ZnSnO2 in P4mm, at p = 1.5 GPa / mBJ / calculated lowest direct band-gap energy E_dir: 2.382 eV
AgK5S3 in P-62m / HSE06@PBE / calculated lowest direct band-gap energy E_dir: 2.197 eV
AsF5 in I4/m / GW (G0W0 from PBEsol) / calculated lowest direct band-gap energy E_dir: 8.266 eV
defect chalcopyrite CdAl2S4 in I-4, +2% biaxial strain in the (110) plane / PW91 / calculated lowest direct band-gap energy E_dir: 2.807 eV; vs measured: unstrained CdAl2S4 (tetragonal, I-4): band gap 4.2 eV (approximate)
SnSiO4 in P21 / PBE0@PBE / calculated lowest direct band-gap energy E_dir: 5.576 eV
PbHg2Zn2S5 in Imm2 / PBE / calculated lowest direct band-gap energy E_dir: 1.366 eV
Mo4S5Se3 in Pm, -2.4% equibiaxial strain in (001), other strain components zero / HSE06@PBE / calculated lowest direct band-gap energy E_dir: 1.492 eV
Ge7Si in P3m1, -1% (0001) biaxial strain / PBE0 / calculated lowest direct band-gap energy E_dir: 1.269 eV
In2Si2O7 in C2/m, lattice fixed to that of In2Ge2O7 / PW91 / calculated lowest direct band-gap energy E_dir: 1.942 eV
Sn2ZnCdO6 in R3, +2.25% strain applied along the [0001] axis / HSE06@PBE / calculated lowest direct band-gap energy E_dir: 2.993 eV
ZrO2 in P42/nmc, +0.5% strain applied along the [001] axis / PBE / calculated lowest direct band-gap energy E_dir: 4.175 eV; vs measured: ZrO2 (tetragonal, P42/nmc): smallest direct gap 5.87 eV (film, nanostructure, 5 nm layers in Al2O3 nanolaminate, Al2O3 absorption subtracted, optical transmission and reflection)
6H-SiC, input structure in space group P63mc / GW (G0W0 from PBEsol) / calculated lowest direct band-gap energy E_dir: 4.097 eV; vs measured: SiC (3C, F-43m): smallest direct gap 6.0 eV (298 K)
MoHfLi2O6 in R3, +0.8% (0001) biaxial strain / revPBE / calculated lowest direct band-gap energy E_dir: 3.078 eV
HgMgS2 in R3m / GLLB-SC / calculated lowest direct band-gap energy E_dir: 1.829 eV
CuAu-ordered AlGaAs2 / PBEsol / calculated lowest direct band-gap energy E_dir: 0.817 eV
MgSnS2 in P4/nmm / HSE06@PBE / calculated lowest direct band-gap energy E_dir: 1.693 eV